Simulation summary

formula, space group, theory, remark, formation energy [eV/atom], measured
Sn₃WSe₈, "R-3m, No. 166", DFT-HSE06, doubtful: it includes the strain energy of another functional's geometry, -0.30, -
Sc₄CoAg₃, "P4/mmm, No. 123", DFT-PBEsol, -, -0.30, -
TiFe₃PtNi, "Amm2, No. 38", DFT-PBEsol, doubtful, -0.27, -
Ga₆AsSb₅, "C222, No. 21", DFT-PBEsol, -, -0.14, -
GeSc₂S₂Te₂, "Imm2, No. 44", r2SCAN+rVV10, -, -1.21, -
UPd₂Ga₃, "P6/mmm, No. 191", DFT-PBEsol, not the ground state, -0.42, -
Ta3SnC4, Pm, DFT-HSE06, doubtful: it includes the strain energy of another functional's geometry, 0.54, -
Zr4AlSiC2, P-6m2, DFT-r2SCAN, -, -0.83, -
Mn₃Pd₃Pt₂Ni₂, "P4mm, No. 99", DFT-HSE06, doubtful: it relaxed to a cell whose proportions differ from the given one's by over 8%, -0.39, -
LiGaCl₃Br, "P1, No. 1", PBEsol+D3(BJ), doubtful: it includes the strain energy of another functional's geometry, -1.43, -
Cd₂SeTe, "P3m1, No. 156", DFT-r2SCAN, -, -0.64, -
Sr2NiAg, P63/mmc, DFT-r2SCAN, -, -0.06, -
TiSi, Cmmm, SCAN+rVV10, -, -0.54, TiSi (Pnma): formation enthalpy = -159 kJ/mol
Ag₃TeO₃F₃, "R3, No. 146", DFT-r2SCAN, -, -1.07, -
Pd₃C, "P6₃22, No. 182", PET-OMat-S (machine-learned potential), -, 0.15, -
Zr₄Ni₅Pt₃Sn₄, "P-43m, No. 215", optB88-vdW, doubtful: it includes the strain energy of another functional's geometry, -0.60, -
Pt₄Ag₃, "I4/mmm, No. 139", DFT-HSE06, doubtful: it includes the strain energy of another functional's geometry, 0.01, -
hexagonal ZnS, -, TM, -, -0.77, "ZnS (sphalerite, F-43m): formation enthalpy = -206 kJ/mol (298 K)"
Co₃FePdNi₃, "P4mm, No. 99", SCAN+rVV10, doubtful: it includes the strain energy of another functional's geometry, -0.03, -
Cs₂TlScCl₆, "P4/mmm, No. 123", rSCAN, doubtful: it includes the strain energy of another functional's geometry, -1.98, -
FeNi₄In₅, "P4/mmm, No. 123", DFT-PBEsol, -, -0.05, -
Ag₅Tl₃, "C2/m, No. 12", DFT-r2SCAN, "doubtful: the cells may differ in a second way, such as a distortion that only some of them made, so their differences needn't come from the stated change", 0.12, -
C₁₀H₆F₂AuI₄N₂, "P-1, No. 2", DFT-r2SCAN, doubtful: it includes the strain energy of another functional's geometry, -0.08, -
ZrNbTi₂Si₄, "Pmmm, No. 47", PET-OMat-S (machine-learned potential), -, -0.47, -